First-principles data

Be2Sn2As3P (C2) by r2SCAN+rVV10 → atomic volume 21.4 Å³ per atom
CaNiPd4 (P-6m2), double counting: fixed, kelvin: 600 by PBEsol+DMFT at 600 K with a fixed double counting → magnetic-ion character at the poorer band edge in DMFT, set to 0 if gapless or if a wide band determines the gap 0.00 %
GdMoO5 (P21/c) by a test of r2SCAN's magnetic order (no splitting calculated) (remark: not an altermagnet) → mean altermagnetic spin-splitting energy calculated with the HSE06 hybrid functional 0.000 eV
Ta2NbO8 (#2) by HSE06 → computed minimum direct band gap 4.16 eV
Li4Ba4MgB30 (#83) by r²SCAN → atomic volume 10.2 Å³ per atom
MnIrBe2 (Fm-3m) by r²SCAN → reaction energy for releasing solid Mn 0.31 eV per Mn atom
Ag3Mn(NO3)F6 (#1), (001) surface plane by r²SCAN → surface energy 0.26 J m-2
Zn3VO5 (#31) by r2SCAN+U+rVV10 (remark: the magnetic order is undecided) → maximum local magnetic moment 0.75 μB, μ_0M 0.00 T, min(E_non-FM) − E_FM 0.0 meV per magnetic atom
MoPO4 (P-1) by r2SCANh → computed minimum direct band gap 3.27 eV, density 4.78 g/cm^3, formation energy with respect to competing phases 7 meV atom⁻¹
ordered CaTe0.25Se0.75 (#166) by r2SCAN+rVV10 → compression modulus 50 GPa
ScMgCF (P63mc) by r²SCAN → shear modulus μ 61 GPa, E-modulus 152 GPa
TcN (#204) by r²SCAN → atomic volume 11.1 Å³ per atom
Zr3Se5 (P-1), no spin by r2SCAN+rVV10 → enthalpy of formation -1.60 eV per atom
Co3Se4 (C2/c) by r²SCAN → density 6.93 g/cm^3, formation energy with respect to competing phases 40 meV atom⁻¹, atomization energy per atom 3.77 eV per atom, total DOS at the Fermi energy 0.06 per eV per atom [measured: Co3Se4 (bornhardtite, Fd-3m): density = 6.17 g/cm³]
Mn5AgGe4 (#25) by r²SCAN → enthalpy of formation 0.04 eV per atom
Fe2RuO6 (#60) by r2SCAN+U → density 5.54 g/cm^3, formation energy with respect to competing phases 24 meV atom⁻¹, total DOS at the Fermi energy 0.21 per eV per atom